DFT results

[PBEsol+D3(BJ)] LiHS [Ama2] (remark: doubtful: it includes the strain energy of another functional's geometry): energy relative to the Pcca phase = 0.160 meV atom⁻¹